{"compound": "rhombohedral Hf2ZrNb2N5", "space_group": "No. 166", "system": "+2% biaxial strain in the (0001) plane", "method": "r²SCAN", "electronic density of states near the Fermi level (within about 0.2 eV) [states/eV per atom]": 0.413}
{"compound": "fcc Ir", "space_group": "Fm-3m", "method": "LAK", "electronic density of states near the Fermi level (within about 0.2 eV) [states/eV per atom]": 0.917, "average vF [10⁵ m/s]": 7.860}
{"compound": "monoclinic TiSnS4", "space_group": "No. 12", "method": "PBE+D3(BJ)", "remark": "doubtful", "electronic density of states near the Fermi level (within about 0.2 eV) [states/eV per atom]": 0.169}
{"compound": "CuGaSe2", "space_group": "P4/mmm", "system": "+1.5% uniaxial strain along [001]", "method": "DFT-LDA", "electronic density of states near the Fermi level (within about 0.2 eV) [states/eV per atom]": 0.402, "average vF [10⁵ m/s]": 7.542}
{"compound": "Ti3NiSi4", "space_group": "Pm", "system": "-4.5% biaxial strain in the (100) plane", "method": "GGA-PBEsol", "electronic density of states near the Fermi level (within about 0.2 eV) [states/eV per atom]": 0.451, "E(ε) − E(0) [meV atom⁻¹]": 52.89, "average of the two in-plane principal stresses (tension taken as positive) [GPa]": -13.87}
{"compound": "orthorhombic TaNbMo2", "space_group": "No. 47", "method": "GGA-PBE", "electronic density of states near the Fermi level (within about 0.2 eV) [states/eV per atom]": 0.641, "average vF [10⁵ m/s]": 6.916, "G_VRH [GPa]": 74.69, "modulus of elasticity (Hill average) [GPa]": 201.2, "Poisson's ratio (Voigt–Reuss–Hill average)": 0.347, "polycrystalline longitudinal elastic wave velocity vl [km s⁻¹]": 5.288}
{"compound": "cubic HfV", "space_group": "No. 221", "method": "WC", "remark": "not the ground state", "electronic density of states near the Fermi level (within about 0.2 eV) [states/eV per atom]": 1.471, "average vF [10⁵ m/s]": 3.015, "DOS spin polarization near EF [%]": -26.70, "largest local spin magnetic moment μ_spin [Bohr magnetons]": 1.560}
{"compound": "rhombohedral VNbCB", "space_group": "No. 160", "method": "PW91", "electronic density of states near the Fermi level (within about 0.2 eV) [states/eV per atom]": 0.494, "average vF [10⁵ m/s]": 3.575}
{"compound": "HfZrNbN3", "space_group": "I4mm", "system": "+3% biaxial strain in the (001) plane", "method": "PW91", "electronic density of states near the Fermi level (within about 0.2 eV) [states/eV per atom]": 0.394}
{"compound": "orthorhombic IrNiSi2", "space_group": "No. 31", "system": "+2.25% shear strain between [100] and [001]", "method": "GGA-PBEsol", "electronic density of states near the Fermi level (within about 0.2 eV) [states/eV per atom]": 0.175, "E(ε) − E(0) [meV atom⁻¹]": 2.467, "shear component of the stress tensor [GPa]": 2.667}
{"compound": "cubic ScAg3C", "space_group": "No. 221", "method": "LDA (VWN)", "electronic density of states near the Fermi level (within about 0.2 eV) [states/eV per atom]": 0.823}
{"compound": "fcc gold", "method": "PBE+D3", "electronic density of states near the Fermi level (within about 0.2 eV) [states/eV per atom]": 0.283, "average vF [10⁵ m/s]": 13.44, "directionally averaged bare plasma frequency [eV]": 8.946, "directionally averaged resistivity–mean free path product [10⁻¹⁶ Ω m²]": 8.405, "expt.": "plasma energy 9 eV (approximate, Drude plasma energy)"}
{"compound": "cubic ZrNi2", "space_group": "No. 227", "method": "r²SCAN", "electronic density of states near the Fermi level (within about 0.2 eV) [states/eV per atom]": 0.923}
{"compound": "SrNbO3", "space_group": "Pm-3m", "system": "at 20 GPa", "method": "GGA-PBEsol", "electronic density of states near the Fermi level (within about 0.2 eV) [states/eV per atom]": 0.207}
{"compound": "TiW2Si2C5", "space_group": "R3m", "method": "MS2", "electronic density of states near the Fermi level (within about 0.2 eV) [states/eV per atom]": 0.412}
{"compound": "monoclinic NiSbTe4", "space_group": "No. 10", "method": "RPBE", "electronic density of states near the Fermi level (within about 0.2 eV) [states/eV per atom]": 0.586}
{"compound": "hexagonal WSiC2", "space_group": "No. 186", "method": "GGA-PBE", "electronic density of states near the Fermi level (within about 0.2 eV) [states/eV per atom]": 0.461}
{"compound": "tetragonal In2CN", "space_group": "No. 123", "method": "r2SCAN+SOC", "electronic density of states near the Fermi level (within about 0.2 eV) [states/eV per atom]": 0.457, "average vF [10⁵ m/s]": 5.024}
{"compound": "rhombohedral SnGeN2", "space_group": "No. 166", "method": "revPBE+D3(BJ)", "electronic density of states near the Fermi level (within about 0.2 eV) [states/eV per atom]": 0.281, "average vF [10⁵ m/s]": 5.053}
{"compound": "tetragonal RhAuCd4", "space_group": "No. 97", "method": "GGA-PBEsol", "remark": "doubtful: the k-mesh, or the interpolation on it, may be too coarse", "electronic density of states near the Fermi level (within about 0.2 eV) [states/eV per atom]": 0.222}
{"compound": "Pb2ZrRuO6", "space_group": "Fm-3m", "method": "GGA-PBEsol", "electronic density of states near the Fermi level (within about 0.2 eV) [states/eV per atom]": 0.300, "DOS spin polarization near EF [%]": -72.45, "largest local spin magnetic moment μ_spin [Bohr magnetons]": 1.362}
{"compound": "trigonal WHfTe4", "space_group": "No. 156", "method": "r²SCAN", "electronic density of states near the Fermi level (within about 0.2 eV) [states/eV per atom]": 0.304}
{"compound": "hexagonal PbBi5", "space_group": "No. 189", "system": "at 1.5 GPa", "method": "GGA-PBE", "remark": "doubtful", "electronic density of states near the Fermi level (within about 0.2 eV) [states/eV per atom]": 0.547}
{"compound": "cubic SnSrFeBiO6", "space_group": "No. 216", "method": "GGA-PBEsol", "remark": "not the ground state; doubtful", "electronic density of states near the Fermi level (within about 0.2 eV) [states/eV per atom]": 0.218, "DOS spin polarization near EF [%]": -81.58}
{"compound": "orthorhombic MnNi2Cu", "space_group": "No. 65", "method": "GGA-PBE", "remark": "not the ground state", "electronic density of states near the Fermi level (within about 0.2 eV) [states/eV per atom]": 0.910, "average vF [10⁵ m/s]": 2.997, "largest local spin magnetic moment μ_spin [Bohr magnetons]": 2.945}
{"compound": "rhombohedral InB4As5", "space_group": "No. 160", "method": "GFN1-xTB (tight binding)", "electronic density of states near the Fermi level (within about 0.2 eV) [states/eV per atom]": 0.207}
{"compound": "TiNbCN", "space_group": "P4/mmm", "method": "rev-vdW-DF2", "electronic density of states near the Fermi level (within about 0.2 eV) [states/eV per atom]": 0.377, "average vF [10⁵ m/s]": 7.318}
{"compound": "cubic PdCd3", "space_group": "No. 221", "method": "GGA-PBEsol", "electronic density of states near the Fermi level (within about 0.2 eV) [states/eV per atom]": 0.305, "average vF [10⁵ m/s]": 12.19, "G_VRH [GPa]": 29.57, "modulus of elasticity (Hill average) [GPa]": 80.97, "C11 [GPa]": 122.4, "C12 [GPa]": 93.49}
{"compound": "monoclinic Pt5Ge2Si3", "space_group": "No. 12", "method": "GGA-PBE", "electronic density of states near the Fermi level (within about 0.2 eV) [states/eV per atom]": 0.354}
{"compound": "monoclinic In2Al5", "space_group": "No. 12", "system": "-1% biaxial strain in the (100) plane", "method": "GGA-PBEsol", "electronic density of states near the Fermi level (within about 0.2 eV) [states/eV per atom]": 0.406}
{"compound": "cubic Gd3AlGe", "space_group": "No. 221", "method": "GGA-PBE", "remark": "doubtful", "electronic density of states near the Fermi level (within about 0.2 eV) [states/eV per atom]": 0.807, "DOS spin polarization near EF [%]": -45.66}
{"compound": "LiGa3", "space_group": "Pm-3m", "system": "on the lattice of LiAl3", "method": "r²SCAN", "electronic density of states near the Fermi level (within about 0.2 eV) [states/eV per atom]": 0.302}